Calculated properties

Pt₃Mg intermetallic [No. 65] by PBEsol (remark: without LO-TO splitting) => highest phonon wavenumber at q = 0 (without LO–TO splitting) 283 1/cm
Fe₇Pd intermetallic [No. 229] by HSE06 (remark: without LO-TO splitting) => highest phonon wavenumber at q = 0 (without LO–TO splitting) 284 1/cm
Ga₅NP₃As [No. 44] by GFN1-xTB (tight binding) (remark: without LO-TO splitting) => highest phonon wavenumber at q = 0 (without LO–TO splitting) 379 1/cm
HgZnTe₂ (mercury zinc telluride) [No. 115] by PBEsol (remark: without LO-TO splitting) => highest phonon wavenumber at q = 0 (without LO–TO splitting) 178 1/cm
Co₂AgAl intermetallic [No. 156], under uniaxial strain of +1% in the [11̄00] direction by r2SCAN (remark: without LO-TO splitting) => highest phonon wavenumber at q = 0 (without LO–TO splitting) 327 1/cm
antiperovskite Y₃TlC [No. 221] by PET-OMAD-S (machine-learned potential) (remark: without LO-TO splitting) => highest phonon wavenumber at q = 0 (without LO–TO splitting) 328 1/cm
GeO₂ [No. 14] by PET-OMat-S+D3(BJ) (machine-learned potential) (remark: without LO-TO splitting) => highest phonon wavenumber at q = 0 (without LO–TO splitting) 889 1/cm; vs observed: GeO2 (rutile, P42/mnm): highest zone-centre phonon 870 cm⁻¹ (single crystal, B2g, Raman)
Li3Tl [Fm-3m], +0.5% biaxial strain in the (111) plane by PBEsol (remark: without LO-TO splitting) => highest phonon wavenumber at q = 0 (without LO–TO splitting) 350 1/cm